Calculated properties

Ti4MoWC4 (Pm, #6) (+1.5% biaxial strain in the (001) plane, other dimensions held) was studied in PBEsol, where its softest optical mode frequency at q = 0 (negative if unstable) equals 126.5 cm-1.